crystal, space group, case, theory, cell volume per atom [Å³/atom]
GeSi3, "R3m, rhombohedral", biaxially strained by -1.6% in the (0001) plane, DFT (PBEsol), 20